Computed values

reactant complex of the gas-phase abstraction Ir(MeCp)(cod) + H → Ir(cyclo[CH2CH2CHCHCH2CHCHCH])(MeCp) + H2, doublet; cod: 1,5-cyclooctadiene
functional: PBE0-D3(BJ)//ωB97X-D3(BJ)
remark: not checked against measurements
enthalpy at 298 K with respect to the infinitely separated reactants: -0.9 kJ mol⁻¹

reactant complex of the gas-phase oxidative addition Ru(C2H5)Cp(CO) + NH3 → RuH(C2H5)(NH2)Cp(CO), singlet
functional: ωB97M-V//ωB97X-D3(BJ)
remark: not checked against measurements
enthalpy at 298 K with respect to the infinitely separated reactants: -52.1 kJ mol⁻¹

the reactant complex of the gas-phase reaction HfCl4 + Si(OH)2(OSiH3)2 → Hf(OSi(OH)(OSiH3)2)Cl3 + HCl, singlet; second reactant: a molecular model of a geminal silanol; surface modeled: silica
functional: r2SCAN-D4//ωB97X-D3(BJ)
remark: not checked against measurements
enthalpy at 298 K with respect to the infinitely separated reactants: -78.0 kJ mol⁻¹

reactant-side complex (gas-phase ligand exchange, HfF$_{4}$ + SiH$_{3}$N(CH$_{3}$)$_{2}$ → Hf(N(CH$_{3}$)$_{2}$)F$_{3}$ + SiH$_{3}$F), singlet
functional: PW6B95-D3(BJ)//ωB97X-D3(BJ)
remark: not checked against measurements
enthalpy at 298 K with respect to the infinitely separated reactants: -88.4 kJ mol⁻¹